With HSE06 ΔSCF on r2SCAN geometries, we obtain for an O atom (neighbours Zn at 1.93 Å (which has 4 O), Zn at 1.96 Å (4 O), In at 2.09 Å (6 O)) in amorphous In-Ga-Zn oxide (In:Ga:Zn = 5:1:6) (defect-free, quenched sample 3) (remark: not checked against measurements; a learned potential made the glass) a core-level O 1s binding-energy shift (relative to its element's mean in the defect-free film) of -0.76 eV.
With r2SCAN ΔSCF, we obtain for an O atom (bonded to 2 Si at 1.62 to 1.66 Å with an angle of 123°; 3.6 Å into the amorphous SiO2 from the electrode's outer plane) in a stack of amorphous SiO2 layer between (110)-oriented molybdenum electrodes with an additional 1.8 oxygen atoms per square nanometre (remark: atoms' shifts narrowly missed their lab check; one small model of the interface; the stack has a lower, rebuilt form; the shift's zero is unsure by a few tenths of an eV) a core-level O 1s binding-energy shift (relative to the mean line 3 to 5.5 Å from the metal in the amorphous SiO2) of -0.46 eV.
With r2SCAN ΔSCF on HSE06 geometries, we obtain for an O atom (bonded to 1 C at 1.47 Å and 1 Si at 1.64 Å with an angle of 115°; bonded to the added C; 0.8 Å into the amorphous SiO2 from the interface at the Si face (0001) of 4H-SiC) at interstitial C (charge 0; 1.0 Å into the amorphous SiO2 from the interface at the Si face (0001) of 4H-SiC) in a stack of SiO2 on the polar planes of SiC (4H polytype) (remark: atoms' shifts narrowly missed their lab check; one small model of the interface; a bond of the stack has broken) a core-level O 1s binding-energy shift (relative to the mean line inside the amorphous SiO2 without the defect) of -0.91 eV.
Calculations on a hydroxyl's O at an O vacancy holding two H (charge +2) in a-In–Ga–Zn–O with cation ratio In:Ga:Zn = 1:3:6 with LAK ΔSCF on r2SCAN geometries (remark: a learned potential made the glass; without the cell's charged background, about 0.2 eV higher per unit of positive charge; some sites aren't minima in HSE06; some sites include a lasting rearrangement of the glass) yield a core-level O 1s binding-energy shift (relative to its element's mean in the defect-free film, mean over 4 sites) of 1.51 eV, a core-level O 1s binding-energy shift (relative to its element's mean in the defect-free film, lowest of 4 sites) of 1.14 eV and a core-level O 1s binding-energy shift (relative to its element's mean in the defect-free film, highest of 4 sites) of 2.03 eV.
With HSE06 ΔSCF on r2SCAN geometries, we obtain for a pair made of N on the O site and interstitial H (N_O–H_i) in corundum (aluminum oxide) (charge 0, atom: O with 4 Al at 1.84 to 2.02 Å, 2.7 Å from the defect) (remark: such values missed their lab check) a core-level O 1s binding-energy shift (relative to the perfect crystal) of -0.13 eV.
Calculations on an O atom (bonded to Ti of the surface) of reacted N2O (split into N2 (with no bond to the surface) and O (on Ti)) on TiN(111) slab capped by a complete O plane in place of the next N plane, with one O–H bond per three capping O atoms (surface coverage 1.08 nm⁻²) with PBEsol ΔSCF on r2SCAN+rVV10 geometries (remark: not checked against measurements; an idealized termination; other products may be lower) yield a core-level O 1s binding-energy shift (relative to O bonded to N in gaseous N2O, after adding the adsorbate-free surface's work function) of -8.97 eV.
With HSE06 ΔSCF, we obtain for an O atom (bonded to 2 Si at 1.62 to 1.65 Å with an angle of 140°; 3.3 Å from the defect's centre; 1.0 Å into the amorphous SiO2 from the Si/SiO2 interface at the channel's lower face) at a Si dangling bond (backed by three Si) (charge 0; spin moment 1 μB; 0.7 Å into the Si from the Si/SiO2 interface at the channel's lower face) in a stack of HfO2/SiO2/Si(001) stack with Al doping in the dielectric (remark: atoms' shifts narrowly missed their lab check; one small model of the interface; the mean of any spin-split line) a core-level O 1s binding-energy shift (relative to the mean line inside the amorphous SiO2 on the channel's upper face without the defect) of -0.63 eV.
Calculations on an O atom (neighbours In at 2.11 Å (which has 6 O), In at 2.16 Å (6 O), In at 2.30 Å (5 O), In at 2.64 Å (6 O); 2.58 Å from the defect) at interstitial H (charge -1; as H on metal; nearest metals In at 1.8 Å, In at 2.2 Å, In at 2.5 Å, In at 3.0 Å and In at 3.1 Å) in amorphous indium gallium oxide with an atomic In:Ga ratio of 3:1 with HSE06 ΔSCF on r2SCAN geometries (remark: not checked against measurements; a learned potential made the glass; usually not the lowest form at this charge; without the cell's charged background, about 0.2 eV higher per unit of positive charge) yield a core-level O 1s binding-energy shift (relative to its element's mean in the defect-free film) of -0.89 eV.
With LAK ΔSCF on r2SCAN geometries, we obtain for an O atom (neighbours Ga at 1.82 Å (which has 4 O), Ga at 1.90 Å (4 O), In at 2.25 Å (5 O), In at 2.56 Å (7 O); 2.57 Å from the defect) at an O vacancy (charge +2; the missing O was bonded to 2 In and 1 Ga; nearest metals Ga at 2.5 Å, In at 2.5 Å, In at 2.6 Å, Ga at 2.7 Å and In at 3.4 Å) in amorphous indium gallium oxide with an atomic In:Ga ratio of 1:1 (remark: not checked against measurements; a learned potential made the glass; without the cell's charged background, about 0.2 eV higher per unit of positive charge) a core-level O 1s binding-energy shift (relative to its element's mean in the defect-free film) of 0.95 eV.
Calculations on interstitial Ir (Ir_i) in low quartz (silica) (charge -1, atom: O with 2 Si at 1.77 Å and 1 Ir at 2.05 Å, 2.0 Å from the defect) with PBEsol ΔSCF on r2SCAN geometries (remark: such values missed their lab check) yield a core-level O 1s binding-energy shift (relative to the perfect crystal) of -2.04 eV.
Calculations on an O atom (in C4H10AlO; bonded to C and Al, and to Ru of the surface) of reacted AlMe2(OiPr) (split into C4H10AlO (on Ru) and CH3 (on Ru)) on bare Ru(0001) slab (surface coverage 0.99 nm⁻²) with RPBE ΔSCF on r2SCAN+rVV10 geometries (remark: not checked against measurements; other products may be lower) yield a core-level O 1s binding-energy shift (relative to O bonded to C and Al in gaseous AlMe2(OiPr), after adding the adsorbate-free surface's work function) of -0.71 eV.
Calculations on an O atom (neighbours Ga at 1.88 Å (which has 4 O), In at 2.12 Å (5 O), In at 2.20 Å (6 O); 3.09 Å from the defect) at an O vacancy holding one H (charge -1; as H on metal; the missing O was bonded to 1 In and 2 Ga; nearest metals Ga at 1.6 Å, In at 2.3 Å, Ga at 2.6 Å, Zn at 3.5 Å and Ga at 3.5 Å) in a-InGaZnO4 at a low density of 5.53 g/cm³ with r2SCAN ΔSCF (remark: not checked against measurements; a learned potential made the glass; metals trap two of the electrons, and in HSE06 such forms are almost never as stable as charge +1; includes a lasting rearrangement of the glass; without the cell's charged background, about 0.2 eV higher per unit of positive charge) yield a core-level O 1s binding-energy shift (relative to its element's mean in the defect-free film) of -0.10 eV.
Calculations on an O atom (bonded to 3 Al at 1.77 to 1.88 Å; 6.0 Å into the amorphous Al2O3 from the interface) in a stack of Al2O3 on (001)-oriented Ge with HSE06 ΔSCF (remark: atoms' shifts narrowly missed their lab check; one small model of the interface) yield a core-level O 1s binding-energy shift (relative to the mean line inside the amorphous Al2O3) of 0.45 eV.
Calculations on an O atom (neighbours Zn at 2.07 Å (which has 4 O), In at 2.15 Å (5 O), In at 2.20 Å (5 O), In at 2.25 Å (5 O); 3.34 Å from the defect) at an O vacancy (charge +2; the missing O was bonded to 3 In and 1 Zn; nearest metals Zn at 1.9 Å, In at 1.9 Å, In at 2.6 Å, In at 2.9 Å and In at 3.0 Å) in a-In–Ga–Zn–O with cation ratio In:Ga:Zn = 3:1:2 with LAK ΔSCF on r2SCAN geometries (remark: not checked against measurements; a learned potential made the glass; without the cell's charged background, about 0.2 eV higher per unit of positive charge) yield a core-level O 1s binding-energy shift (relative to its element's mean in the defect-free film) of 0.57 eV.
Calculations on an O atom (neighbours Zn at 1.98 Å (which has 4 O), Zn at 2.04 Å (4 O), Zn at 2.15 Å (5 O), In at 2.29 Å (5 O), Zn at 2.29 Å (5 O)) in amorphous indium zinc oxide with an atomic In:Zn ratio of 1:3 (pristine, quenched model 2) with LAK ΔSCF on r2SCAN geometries (remark: not checked against measurements; a learned potential made the glass) yield a core-level O 1s binding-energy shift (relative to its element's mean in the defect-free film) of -0.23 eV.
With HSE06 ΔSCF on r2SCAN geometries, we obtain for an O atom (neighbours Zn at 1.93 Å (which has 4 O), In at 2.18 Å (5 O), In at 2.22 Å (5 O), In at 2.44 Å (6 O); 2.55 Å from the defect) at interstitial H (charge -1; as H on metal; nearest metals In at 1.9 Å, In at 2.1 Å, In at 3.6 Å, In at 3.7 Å and In at 3.8 Å) in amorphous In-Zn oxide (In:Zn = 2:1) (remark: not checked against measurements; a learned potential made the glass; usually not the lowest form at this charge; without the cell's charged background, about 0.2 eV higher per unit of positive charge) a core-level O 1s binding-energy shift (relative to its element's mean in the defect-free film) of -0.54 eV.
With PBEsol ΔSCF on r2SCAN geometries, we obtain for a pair made of Mg on the Si site and interstitial O (Mg_Si–O_i) in beta-silicon nitride (charge -2, atom: O with 1 N at 1.51 Å and 1 Mg at 2.04 Å, part of the defect) (remark: such values missed their lab check) a core-level O 1s binding-energy shift (relative to O on N's site at charge +1) of -4.59 eV.
With PBEsol ΔSCF on r2SCAN geometries, we obtain for interstitial O (O_i) in zinc-blende indium phosphide (charge 0, atom: O with 1 P at 1.58 Å and 1 In at 2.09 Å, part of the defect) (remark: such values missed their lab check; one k-point can split like atoms by about 0.3 eV) a core-level O 1s binding-energy shift (relative to O on P's site at charge +1) of -0.43 eV.
With HSE06 ΔSCF, we obtain for an O atom (bonded to 1 H at 0.98 Å, 1 Al at 1.97 Å and 1 In at 2.06 Å; bonded to the added H; 2.0 Å into the amorphous In3GaZn2O8 from the interface) at an O vacancy with added H (charge +3; 2.2 Å into the amorphous In3GaZn2O8 from the interface) in a stack of amorphous Al2O3 on amorphous In3GaZn2O8 (remark: atoms' shifts narrowly missed their lab check; one small model of the interface; includes a wider rearrangement of the stack; atoms move off their sites; the passivant doesn't stay bonded at the defect) a core-level O 1s binding-energy shift (relative to the mean line inside the amorphous In3GaZn2O8 without the defect) of 2.50 eV.
With HSE06 ΔSCF, we obtain for an O atom (bonded to 2 Si at 1.58 to 1.81 Å with an angle of 139°; 0.0 Å from the defect's centre; 4.0 Å into the amorphous SiO2 from the interface) at an O dangling bond (backed by one Si) (charge -1; 4.0 Å into the amorphous SiO2 from the interface) in a stack of SiO2 on (001)-oriented Si (remark: atoms' shifts narrowly missed their lab check; one small model of the interface) a core-level O 1s binding-energy shift (relative to the mean line inside the amorphous SiO2 without the defect) of -2.64 eV.
With r2SCAN ΔSCF, we obtain for an O atom (neighbours Ga at 1.88 Å (which has 5 O), Ga at 1.89 Å (4 O), Zn at 2.10 Å (4 O), Zn at 2.12 Å (6 O)) in a-In–Ga–Zn–O with cation ratio In:Ga:Zn = 2:3:1 (pristine, quenched model 1) (remark: not checked against measurements; a learned potential made the glass) a core-level O 1s binding-energy shift (relative to its element's mean in the defect-free film) of -0.09 eV.
With HSE06 ΔSCF, we obtain for an O atom (bonded to 1 Al at 1.75 Å, 1 Ga at 1.85 Å and 1 Zn at 1.97 Å; 3.9 Å from the defect's centre; 0.2 Å into the amorphous InGa3Zn2O8 from the interface) at an O vacancy with added 2 H (charge +2; 0.9 Å into the amorphous InGa3Zn2O8 from the interface) in a stack of a-Al2O3 on a-InGa3Zn2O8 (remark: atoms' shifts narrowly missed their lab check; one small model of the interface; includes a wider rearrangement of the stack) a core-level O 1s binding-energy shift (relative to the mean line inside the amorphous InGa3Zn2O8 without the defect) of -0.17 eV.
With r2SCAN ΔSCF on r2SCAN+rVV10 geometries, we obtain for an O atom (in CHO2; bonded to C, and to Si of the surface) of reacted HCOOH (split into CHO2 (on Si) and H (on Si)) on bare Si(100), with buckled dimers (p(2×2)) (coverage 0.85 per nm²) (remark: not checked against measurements; other products may be lower) a core-level O 1s binding-energy shift (relative to O bonded to C in gaseous HCOOH) of -1.16 eV, an initial-state part of the O 1s shift (relative to O bonded to C in gaseous HCOOH) of 1.49 eV and a final-state (screening) part of the O 1s shift (relative to O bonded to C in gaseous HCOOH) of -2.65 eV.
Calculations on an O atom (bonded to 4 Al at 1.82 to 2.03 Å; 2.8 Å into the amorphous Al2O3 from the interface) in a stack of Al2O3 on In0.5Ga0.5As(110) with PBEsol ΔSCF on HSE06 geometries (remark: atoms' shifts narrowly missed their lab check; one small model of the interface; the alloy is an ordered stand-in) yield a core-level O 1s binding-energy shift (relative to the mean line inside the amorphous Al2O3) of 0.02 eV, an initial-state part of the O 1s shift (relative to the mean line inside the amorphous Al2O3) of 0.42 eV and a final-state (screening) part of the O 1s shift (relative to the mean line inside the amorphous Al2O3) of -0.40 eV.